Simulation summary

Task: estimate the r2SCAN result for Sc5InN6 (scandium indium nitride) (P2/m).
Answer: direction-averaged hole mass m_h (harmonic mean) 0.477 m₀, Hill-averaged shear modulus G_H 149.2 GPa and VRH-averaged elastic modulus E 361.4 GPa

Task: estimate the r2SCAN result for CsRbZrF6 (P-3m1).
Answer: volume per atom 18.4 Å³/atom

Task: estimate the r2SCAN+rVV10 result for InB3N4 (C2/m).
Answer: effective mass of electrons 0.77 m₀

Task: estimate the WC result for TaWO4 (tantalum tungsten oxide) (Cmmm) (biaxial ε_∥ = -1%, (001) plane).
Answer: DOS within ~0.2 eV of E_F 0.459 states/eV per atom